crystal; symmetry; system; theory; theoretical smallest direct gap [eV]
GeSi₂O₆; #5; [001] axis strained by +2.4%, remaining dimensions unchanged; PBEsol; 4.800
Na₂HCl; #166; +3% equibiaxial strain in (0001); PBE+D2; 4.106